gadolinium replacing hafnium paired with a vacancy of oxygen at the 180-degree domain wall on (010) in polar orthorhombic (Pca21) Hf0.5Zr0.5O2, unchanged tetragonal pattern, no offset of the polar layers, alternating (001) cation layers, defect complex of charge +1 at (0, 0, 0) and (0.25, -0.25, 0.25) in the nonpolar parent's unit cell, 3-coordinated O site, one complex per 53 Å² of domain wall, wall propagating by O shifts within the same cation tetrahedron / PBEsol on r2SCAN+rVV10 geometries (remark: not checked against measurements; the wall slides freely from some places; a well on the path isn't counted; uncorrected for its images' field, which can attract the wall) / highest overall energy barrier for domain-wall motion past the defect in the easier direction 0.637 eV / overall barrier to wall passage through the defect, higher-barrier direction 0.781 eV
Mg_Al–Hf_Al defect pair at the (21-30) 180° domain wall in wurtzite AlN, IDB* with kinks 2.5 u.c. apart, migration step = shift of the existing kinks, q = 0, r_1 = (0.333, 0.667, 0), r_2 = (-0.667, -0.333, 0) (fractional, nonpolar parent cell), A_wall = 82 Å² per defect / r2SCAN+rVV10 (remark: not checked against measurements) / highest overall energy barrier for domain-wall motion past the defect in the easier direction 1.153 eV / overall barrier to wall passage through the defect, higher-barrier direction 1.197 eV / activation energy for motion of an equal area of pristine domain wall 1.025 eV
Y in place of Hf at the 180° domain wall on (110) in polar orthorhombic (Pca21) HfO2, with the tetragonal pattern reversed and the polar layers in register, charge -1, defect at (0, 0, 0) of the non-polar parent's cell, one defect per 73 Å² of wall, wall moving with oxygen crossing the cation plane / LDA on r2SCAN+rVV10 geometries (remark: not checked against measurements; depends on the cell's width; uncorrected for its images' field, which can attract the wall) / highest overall energy barrier for domain-wall motion past the defect in the easier direction 0.316 eV / overall barrier to wall passage through the defect, higher-barrier direction 0.359 eV
lanthanum replacing hafnium paired with a vacancy of oxygen at the 180-degree domain wall on (100) in polar orthorhombic (Pca21) HfO2, tetragonal mode preserved across the wall, polar layers in registry, charge state +1, defect pair at (0, 0, 0) and (0.25, -0.25, -0.25) in the nonpolar parent cell, 3-fold coordinated O site, one pair per 51 Å² of wall, wall motion with O remaining inside its cation tetrahedron / PBEsol on r2SCAN+rVV10 geometries (remark: not checked against measurements; the wall slides freely from some places; the fixed cell favours places midway through a step; depends on the cell's width; uncorrected for its images' field, which can attract the wall) / highest overall energy barrier for domain-wall motion past the defect in the easier direction 0.480 eV / overall barrier to wall passage through the defect, higher-barrier direction 1.265 eV
yttrium replacing zirconium paired with a vacancy of oxygen at the 180-degree domain wall on (010) in polar orthorhombic (Pca21) ZrO2, tetragonal mode preserved across the wall, polar layers in registry, charge state +1, defect pair at (0, 0, 0) and (0.25, -0.25, 0.25) in the nonpolar parent cell, 3-fold coordinated O site, one pair per 54 Å² of wall, wall motion with O remaining inside its cation tetrahedron / HSE06 on r2SCAN+rVV10 geometries (remark: not checked against measurements; the defect's form is only metastable; the wall slides freely from some places; uncorrected for its images' field, which can attract the wall) / highest overall energy barrier for domain-wall motion past the defect in the easier direction 0.449 eV / overall barrier to wall passage through the defect, higher-barrier direction 0.482 eV
Al in place of Zr paired with a vacancy of O at the 180° domain wall on (010) in polar orthorhombic (Pca21) ZrO2, with the tetragonal pattern reversed and the polar layers in register, which is locally Pbca, charge +1, defect at (0, 0, 0) and (0.25, -0.25, -0.25) of the non-polar parent's cell, 3-fold O site, one defect per 54 Å² of wall, wall moving with oxygen crossing the cation plane / LDA on r2SCAN+rVV10 geometries (remark: not checked against measurements; the defect partly reverses its neighbours; a lower path may be missing; a well on the path isn't counted; uncorrected for its images' field, which can attract the wall) / highest overall energy barrier for domain-wall motion past the defect in the easier direction 1.146 eV / overall barrier to wall passage through the defect, higher-barrier direction 1.615 eV
Sc in place of Al paired with Sc in place of Al at the 180° domain wall on (10-10) in wurtzite AlN, the zigzag inversion boundary IDB*, charge 0, defect at (0.333, 0.667, 0) and (-0.667, -0.333, 0) of the non-polar parent's cell, one defect per 93 Å² of wall, wall moving held flat / r2SCAN+rVV10 (remark: not checked against measurements) / highest overall energy barrier for domain-wall motion past the defect in the easier direction 3.198 eV / overall barrier to wall passage through the defect, higher-barrier direction 3.261 eV / activation energy for motion of an equal area of pristine domain wall 3.109 eV
N_O point defect in Pca21-Hf0.5Zr0.5O2, located at the 90° domain wall (head-to-tail configuration, wall plane (011)), a twin that exchanges b and c, by the operation (a,c,b), cations ordered in planes that alternate along a, charge -1, defect at (0.25, 0.75, 0.75) of the non-polar parent's cell, 3-fold O site, one defect per 75 Å² of wall, wall moving with oxygen staying in its cation tetrahedron / r2SCAN on r2SCAN+rVV10 geometries (remark: not checked against measurements; the periodic cell distorts the wall's potential step; the wall slides freely from some places; uncorrected for its images' field, which can attract the wall) / highest overall energy barrier for domain-wall motion past the defect in the easier direction 0.157 eV / overall barrier to wall passage through the defect, higher-barrier direction 0.187 eV
double Sc-for-Ga substitution, as a pair, at the (21-30)-plane 180° domain wall in wurtzite GaN, IDB* with kinks 2.5 u.c. apart, migration step = shift of the existing kinks, q = 0, r_1 = (0.333, 0.667, 0), r_2 = (-0.333, 0.333, -0.5) (fractional, nonpolar parent cell), A_wall = 87 Å² per defect / HSE06 on r2SCAN+rVV10 geometries (remark: not checked against measurements) / highest overall energy barrier for domain-wall motion past the defect in the easier direction 1.384 eV / overall barrier to wall passage through the defect, higher-barrier direction 1.389 eV / activation energy for motion of an equal area of pristine domain wall 1.137 eV
aluminum replacing hafnium paired with a vacancy of oxygen at the 180-degree domain wall on (010) in polar orthorhombic (Pca21) Hf0.5Zr0.5O2, unchanged tetragonal pattern, no offset of the polar layers, alternating (001) cation layers, defect complex of charge +1 at (0, 0, 0) and (0.25, -0.25, -0.25) in the nonpolar parent's unit cell, 3-coordinated O site, one complex per 53 Å² of domain wall, wall propagating by O shifts within the same cation tetrahedron / r2SCAN on r2SCAN+rVV10 geometries (remark: not checked against measurements; the wall slides freely from some places; uncorrected for its images' field, which can attract the wall) / highest overall energy barrier for domain-wall motion past the defect in the easier direction 0.473 eV / overall barrier to wall passage through the defect, higher-barrier direction 0.607 eV
B in place of Al paired with O in place of N at the 180° domain wall on (11-20) in wurtzite AlN, the armchair inversion boundary, charge +1, defect at (0.333, 0.667, 0) and (-0.333, 0.333, 0) of the non-polar parent's cell, one defect per 107 Å² of wall, wall moving held flat / r2SCAN on r2SCAN+rVV10 geometries (remark: not checked against measurements; uncorrected for its images' field, which can attract the wall) / highest overall energy barrier for domain-wall motion past the defect in the easier direction 2.613 eV / overall barrier to wall passage through the defect, higher-barrier direction 2.829 eV
Si dopant on the Hf site at the 180° (100) domain wall in orthorhombic Pca2_1 Hf0.5Zr0.5O2, tetragonal pattern preserved, polar layers aligned, layered cation ordering alternating along c, charge state 0, defect at (0, 0, 0) in the nonpolar parent cell, one defect per 51 Å² of wall area, wall motion with O remaining inside its cation tetrahedron / r2SCAN+rVV10 (remark: not checked against measurements; the defect partly reverses its neighbours; the wall slides freely from some places; the fixed cell favours places midway through a step; depends on the cell's width) / highest overall energy barrier for domain-wall motion past the defect in the easier direction 0.650 eV / overall barrier to wall passage through the defect, higher-barrier direction 0.664 eV
complex of one Hf-site Y dopant and one O vacancy at the (011)-oriented head-to-tail 90° domain wall of polar orthorhombic Hf0.5Zr0.5O2 (Pca21), a twin that exchanges b and c, by the operation (a,c,b), cations ordered in planes that alternate along a, charge +1, defect at (0, 0, 0) and (0.25, -0.25, -0.25) of the non-polar parent's cell, 3-fold O site, one defect per 75 Å² of wall, wall moving with oxygen staying in its cation tetrahedron / HSE06 on r2SCAN+rVV10 geometries (remark: not checked against measurements; the periodic cell distorts the wall's potential step; the wall slides freely from some places; only estimated from the clean wall's barrier; uncorrected for its images' field, which can attract the wall) / highest overall energy barrier for domain-wall motion past the defect in the easier direction 0.623 eV / overall barrier to wall passage through the defect, higher-barrier direction 0.624 eV
Y-for-Al and O-for-N co-substitution pair at the (11-20) 180° domain wall of wurtzite-structure AlN, armchair inversion domain boundary, charge state +1, defect pair at (0.333, 0.667, 0) and (-0.333, 0.333, 0) in the nonpolar parent cell, wall area 107 Å² per pair, wall kept planar during motion / HSE06 on r2SCAN+rVV10 geometries (remark: not checked against measurements; uncorrected for its images' field, which can attract the wall) / highest overall energy barrier for domain-wall motion past the defect in the easier direction 2.141 eV / overall barrier to wall passage through the defect, higher-barrier direction 2.182 eV
V_O at the 180° domain wall parallel to (010) in the polar orthorhombic Pca2₁ phase of HfO2, tetragonal mode preserved across the wall, polar layers in registry, charge state +2, defect at (0.25, 0.75, 0.25) in the nonpolar parent cell, 3-fold coordinated O site, one defect per 53 Å² of wall, wall motion with O remaining inside its cation tetrahedron / PBEsol on r2SCAN+rVV10 geometries (remark: not checked against measurements; the wall slides freely from some places; uncorrected for its images' field, which can attract the wall) / highest overall energy barrier for domain-wall motion past the defect in the easier direction 0.760 eV / overall barrier to wall passage through the defect, higher-barrier direction 0.780 eV
N_O point defect in Pca21-HfO2, located at the 90° domain wall (head-to-tail configuration, wall plane (011)), a twin that exchanges b and c, by the operation (a,c,b), charge -1, defect at (0.25, 0.75, 0.75) of the non-polar parent's cell, 3-fold O site, one defect per 74 Å² of wall, wall moving with oxygen staying in its cation tetrahedron / PBEsol on r2SCAN+rVV10 geometries (remark: not checked against measurements; the periodic cell distorts the wall's potential step; the wall slides freely from some places; uncorrected for its images' field, which can attract the wall) / highest overall energy barrier for domain-wall motion past the defect in the easier direction 0.205 eV / overall barrier to wall passage through the defect, higher-barrier direction 0.245 eV